Calculated properties

- As₅Cu₄Ho₂ (space group I4/mmm): r²SCAN+rVV10, harmonic r2SCAN-calculated lowest optical vibrational frequency at Γ (minus sign for imaginary modes) 53 cm⁻¹, highest optical phonon frequency at the Gamma point calculated with r2SCAN without LO/TO splitting 227 cm⁻¹, lowest phonon frequency at cell-doubling wave vectors from r2SCAN (negative values denote imaginary modes) 31 cm⁻¹, largest-magnitude imaginary frequency in the r2SCAN phonon spectrum (shown as negative, 0 if none) 0 cm⁻¹, maximum phonon frequency (r2SCAN) 244 cm⁻¹, r2SCAN phonon frequency averaged over all modes 140 cm⁻¹
- CaO₈V₂Zr (space group I-4m2): r²SCAN, harmonic r2SCAN-calculated lowest optical vibrational frequency at Γ (minus sign for imaginary modes) 88 cm⁻¹, highest optical phonon frequency at the Gamma point calculated with r2SCAN without LO/TO splitting 921 cm⁻¹, lowest phonon frequency at cell-doubling wave vectors from r2SCAN (negative values denote imaginary modes) 67 cm⁻¹, largest-magnitude imaginary frequency in the r2SCAN phonon spectrum (shown as negative, 0 if none) 0 cm⁻¹, maximum phonon frequency (r2SCAN) 982 cm⁻¹, r2SCAN phonon frequency averaged over all modes 398 cm⁻¹
- AgMg₄Zn (space group I422): r²SCAN, harmonic r2SCAN-calculated lowest optical vibrational frequency at Γ (minus sign for imaginary modes) 104 cm⁻¹, highest optical phonon frequency at the Gamma point calculated with r2SCAN without LO/TO splitting 247 cm⁻¹, lowest phonon frequency at cell-doubling wave vectors from r2SCAN (negative values denote imaginary modes) 32 cm⁻¹, largest-magnitude imaginary frequency in the r2SCAN phonon spectrum (shown as negative, 0 if none) 0 cm⁻¹, maximum phonon frequency (r2SCAN) 248 cm⁻¹, r2SCAN phonon frequency averaged over all modes 162 cm⁻¹
- Ba₃In₂O₆ (space group I4/mmm): r²SCAN, harmonic r2SCAN-calculated lowest optical vibrational frequency at Γ (minus sign for imaginary modes) 60 cm⁻¹, highest optical phonon frequency at the Gamma point calculated with r2SCAN without LO/TO splitting 566 cm⁻¹, lowest phonon frequency at cell-doubling wave vectors from r2SCAN (negative values denote imaginary modes) 37 cm⁻¹, largest-magnitude imaginary frequency in the r2SCAN phonon spectrum (shown as negative, 0 if none) 0 cm⁻¹, maximum phonon frequency (r2SCAN) 642 cm⁻¹, r2SCAN phonon frequency averaged over all modes 235 cm⁻¹
- GeSc (space group Cmcm): r²SCAN, harmonic r2SCAN-calculated lowest optical vibrational frequency at Γ (minus sign for imaginary modes) 118 cm⁻¹, highest optical phonon frequency at the Gamma point calculated with r2SCAN without LO/TO splitting 268 cm⁻¹, lowest phonon frequency at cell-doubling wave vectors from r2SCAN (negative values denote imaginary modes) 67 cm⁻¹, largest-magnitude imaginary frequency in the r2SCAN phonon spectrum (shown as negative, 0 if none) 0 cm⁻¹, maximum phonon frequency (r2SCAN) 276 cm⁻¹, r2SCAN phonon frequency averaged over all modes 186 cm⁻¹
- Gd4Te7 (space group P2): r²SCAN+rVV10, harmonic r2SCAN-calculated lowest optical vibrational frequency at Γ (minus sign for imaginary modes) 32 cm⁻¹, highest optical phonon frequency at the Gamma point calculated with r2SCAN without LO/TO splitting 153 cm⁻¹, lowest phonon frequency at cell-doubling wave vectors from r2SCAN (negative values denote imaginary modes) 25 cm⁻¹, largest-magnitude imaginary frequency in the r2SCAN phonon spectrum (shown as negative, 0 if none) 0 cm⁻¹, maximum phonon frequency (r2SCAN) 161 cm⁻¹, r2SCAN phonon frequency averaged over all modes 100 cm⁻¹
- Ac₄N₃ (space group R-3m): r²SCAN+rVV10, harmonic r2SCAN-calculated lowest optical vibrational frequency at Γ (minus sign for imaginary modes) 35 cm⁻¹, highest optical phonon frequency at the Gamma point calculated with r2SCAN without LO/TO splitting 335 cm⁻¹, lowest phonon frequency at cell-doubling wave vectors from r2SCAN (negative values denote imaginary modes) 8 cm⁻¹, largest-magnitude imaginary frequency in the r2SCAN phonon spectrum (shown as negative, 0 if none) 0 cm⁻¹, maximum phonon frequency (r2SCAN) 356 cm⁻¹, r2SCAN phonon frequency averaged over all modes 170 cm⁻¹
- Al₂IrSi₂ (space group C2/m): r²SCAN, harmonic r2SCAN-calculated lowest optical vibrational frequency at Γ (minus sign for imaginary modes) 73 cm⁻¹, highest optical phonon frequency at the Gamma point calculated with r2SCAN without LO/TO splitting 439 cm⁻¹, lowest phonon frequency at cell-doubling wave vectors from r2SCAN (negative values denote imaginary modes) 49 cm⁻¹, largest-magnitude imaginary frequency in the r2SCAN phonon spectrum (shown as negative, 0 if none) 0 cm⁻¹, maximum phonon frequency (r2SCAN) 453 cm⁻¹, r2SCAN phonon frequency averaged over all modes 245 cm⁻¹